## bare p(2×2)-reconstructed Si(100) surface (buckled dimers), etch step Br2(g) → 2 Br (each on 1 Si) (Br2 breaking its Br-Br bond), 1.18 nm² cell
r2SCAN+rVV10 results
ΔE_ZPE for forming the product from the separated reactants: 0.05 eV